DFT results

We ran r2SCAN on iridium on the silicon site (Ir(Si)) in β-Si₃N₄ (#176) (remark: this charge state isn't settled) and found that its minimum Ir–N interatomic distance in charge state -1 is 1.96 Å and its off-center displacement of Ir (charge state -1) is 0.35 Å.
When iridium on the aluminum site (Ir(Al)) in wurtzite AlN is calculated with HSE06, the minimum Ir–N interatomic distance in charge state -1 is 2.10 Å, the off-center displacement of Ir (charge state -1) is 0.13 Å, the minimum Ir–N interatomic distance in charge state -2 is 2.03 Å, the off-center displacement of Ir (charge state -2) is 0.46 Å, the minimum Ir–N interatomic distance in charge state -3 is 2.07 Å and the off-center displacement of Ir (charge state -3) is 0.54 Å.